Calculations on orthorhombic AgNa3O2 [No. 72] with r2SCAN meta-GGA yield a rms displacement at 298 K (O, a) of 0.095 Å, a rms displacement at 298 K (O, b) of 0.095 Å and a rms displacement at 298 K (O, c) of 0.103 Å. With r2SCAN+U, we obtain for triclinic CaFe2O14P4 [No. 2] a mean on site force constant (Ca) of 77 N/m, a mean on site force constant (Fe) of 274 N/m, a mean on site force constant (P) of 1011 N/m and a mean on site force constant (O) of 367 N/m.